DFT results

compound	method	result
hexagonal CdSe (11-20) grown on Cu2ZnGeSe4 (101)	r²SCAN+rVV10 with HSE06 band edges	valence band step from Cu2ZnGeSe4 to CdSe -0.93 eV; conduction band step from Cu2ZnGeSe4 to CdSe -0.26 eV
Eu on AlAs(001)	DFT-r2SCAN	interfacial energy -1.92 J/m^2
In0.3125Al0.1875Ga0.5Sb/In0.4375Al0.5625As0.4375Sb0.5625 heterojunction on GaSb(001)	HSE06 + SOC	conduction band step from In0.3125Al0.1875Ga0.5Sb to In0.4375Al0.5625As0.4375Sb0.5625 -0.074 eV; valence band step from In0.4375Al0.5625As0.4375Sb0.5625 to In0.3125Al0.1875Ga0.5Sb 0.506 eV; theoretical band gap Eg of In0.3125Al0.1875Ga0.5Sb 0.676 eV; theoretical band gap Eg of In0.4375Al0.5625As0.4375Sb0.5625 1.108 eV
P4/nmm PaAs2(001) on I4/mmm Ba2PbO4(001)	r²SCAN+rVV10	shortest nearest-neighbour distance across the interface 1.90 Å; interface dipole potential 1.89 eV